Calculated properties

Compound & Case & Functional & Remark & Zn-O bond length (min) [Å] & d_max(Zn–O) [Å] \\
\hline
ZnO(0001) (wurtzite, hydroxylated, 5.6 bridging OH/nm²) & surface Zn atom (bonded to 3 O; 1.5 Å below the adsorbate-free surface's top heavy atom) beside intact adsorbed Si2H6, at a coverage of 0.92/nm² & r2SCAN+rVV10 & the slab has an unscreened polarization field; at best metastable, as a reacted form is lower; a bond of the surface opens & 1.91 & 1.92 \\